Computed values

compound & system & functional & remark & result \\
\hline
elementary step CH$_{3}$OH* → CH$_{3}$O* + H* on the Rh(111) surface precovered by 2.5 Me-amd nm⁻² & 1.57 nm² cell, Me-amd: N,N'-dimethylacetamidinate & r2SCAN+rVV10//rev-vdW-DF2 & not checked against measurements; the slab's lower magnetic state isn't used & energy of reaction with all species adsorbed separately -0.20 eV \\
thermal atomic layer deposition of ruthenium on Ru(10$\bar{1}$5) from Ru(Me-amd)2(CO)$_{2}$, O$_{3}$ and H$_{2}$ dosed in that order & doses: 10 Pa for 2 s then 100 Pa for 10 s then 100 Pa for 10 s, with 5 s purges, Me-amd: N,N'-dimethylacetamidinate & a mean-field microkinetic model on rev-vdW-DF2 (worse than guessing on published processes) & this model missed its lab check; every site acts as a step edge in the model; the precursor already loosens a ligand as it lands; the model has no sink for the precursor's carbon, so any that stays limits growth; by-products leave only because the model's crowding weakens their binding; self-limited growth & net GPC (Ru, 100 °C) 1.1 atoms/nm²; net GPC (Ru, 200 °C) 10 atoms/nm²; net GPC (Ru, 300 °C) 14 atoms/nm²; net GPC (Ru, 400 °C) 9.7 atoms/nm² \\